Calculated properties

r²SCAN+rVV10 gives Ba₂BrLuS₃ (space group P4/nmm, #129) an electron density of states mass of 0.88 m_e, an effective density of conduction states at 300 K of 2.1e+19 per cm³, a distance to the next conduction band of 0.01 eV, a hole mass of 1.0 m_e, a hole density of states mass of 2.3 m_e and an effective density of valence states at 300 K of 8.5e+19 per cm³.
r²SCAN+rVV10 gives InAlP2S8 (space group P222) an electron mass (along b) of 1.6 m_e, an electron mass (along c) of 9.7 m_e and an electron mass (along a) of 40 m_e.